formula	system	method	remark	initial-state O 1s core-level binding energy shift relative to the O average in the defect-free film [eV]	change in the atom's initial-state O 1s binding energy on introducing the defect [eV]
amorphous InGaZnO4	O atom (bonded to 1 In and 3 Zn; 3.81 Å from the defect) at an O vacancy (charge +2; the missing O was bonded to 1 Ga and 2 Zn; nearest metals Zn at 1.9 Å, Ga at 2.1 Å, Zn at 2.6 Å, Zn at 2.8 Å and Zn at 3.3 Å)	r²SCAN	not checked against measurements; a learned potential made the glass; without the cell's charged background, about 0.2 eV higher per unit of positive charge; with the core hole its sign may differ	-0.20	-0.41